Calculated properties

non-crystalline InGaZnO₄ formed by cooling at 3 kelvin per picosecond, O atom (neighbours Zn at 1.96 Å (which has 5 O), Zn at 1.99 Å (4 O), Zn at 2.00 Å (4 O), In at 2.21 Å (6 O)), undefected host, quenched structure no. 6, broadening width 1 eV, energies corrected to reproduce the experimental peak in ZnO | LAK with a full core hole on r2SCAN geometries (remark: not checked against measurements; a learned potential made the glass) | maximum cross-section σ_max of the 1st of 4 O K-edge absorption peaks 0.97 Mb | σ_peak (O K-edge, 2nd of 4 peaks) 0.76 Mb | σ_abs at the 3rd of 4 O K-edge peaks 0.77 Mb | O K-edge XAS peak cross-section (peak 4 of 4) 0.46 Mb